crystal	space group	functional	result	observed
K$_{3}$InBr$_{4}$	R3m	r²SCAN+rVV10	density 3.29 g/cm³; energy above competing phases 14 meV/atom; cohesive energy 3.07 eV/atom	-
KSiB$_{3}$	Cm	r²SCAN+rVV10	density 2.61 g/cm³; energy above competing phases 94 meV/atom; cohesive energy 4.95 eV/atom	-
TaFe2Ir	F-43m	DFT (r2SCAN)	density 14.24 g/cm³; cohesive energy 6.36 eV/atom; states at Fermi level 0.513 per eV per atom	-
Cs$_{3}$PdCl	R3c	r²SCAN+rVV10	density 3.68 g/cm³; energy above competing phases 120 meV/atom; cohesive energy 2.44 eV/atom	-
NaNbO3	Pnma	DFT-PBE	density 4.50 g/cm³; energy above competing phases 22 meV/atom; cohesive energy 5.98 eV/atom	NaNbO3 (orthorhombic, Pbcm): density = 4.55 g/cm³
BaAl2Ge2	I4/mmm	DFT (r2SCAN)	density 4.70 g/cm³; energy above competing phases 11 meV/atom; cohesive energy 3.88 eV/atom; states at Fermi level 0.19 per eV per atom	-
LiFe$_{3}$O$_{6}$	P$\bar{3}$1m	r²SCAN+U	density 3.93 g/cm³; energy above competing phases 169 meV/atom	-
CsAgClF2	I4/mcm	DFT (r2SCAN)	density 4.68 g/cm³; energy above competing phases 62 meV/atom; cohesive energy 3.10 eV/atom; states at Fermi level 0.13 per eV per atom	-
FeNbO4	P21212	r²SCAN+rVV10	density 5.42 g/cm³; cohesive energy 6.26 eV/atom	-
Y3Sc3RuPd2	P-62m	DFT-PBE	density 5.81 g/cm³; cohesive energy 4.92 eV/atom; states at Fermi level 1.48 per eV per atom	-
NaCuO	I4/mmm	DFT-PBE	density 3.63 g/cm³; energy above competing phases -71 meV/atom; cohesive energy 3.57 eV/atom	-
KYbCl$_{3}$	Pnma	DFT-PBE	density 3.55 g/cm³; energy above competing phases -25 meV/atom; cohesive energy 3.57 eV/atom	-
Na$_{2}$PdC$_{2}$	P$\bar{3}$m1	r²SCAN+rVV10	density 3.33 g/cm³; energy above competing phases 42 meV/atom; cohesive energy 4.42 eV/atom	-
CrBr$_{2}$F$_{2}$	Cmmm	r²SCAN+rVV10	density 4.25 g/cm³; energy above competing phases 115 meV/atom; cohesive energy 3.54 eV/atom	-
alpha-UO3	P-3m1	r²SCAN+U	density 9.26 g/cm³; energy above competing phases 78 meV/atom	density = 8.34 g/cm³ (α, hexagonal, X-ray)
CoVAsO$_{6}$	P4$_{2}$nm	DFT-PBE	density 5.44 g/cm³; energy above competing phases 70 meV/atom; cohesive energy 5.06 eV/atom	-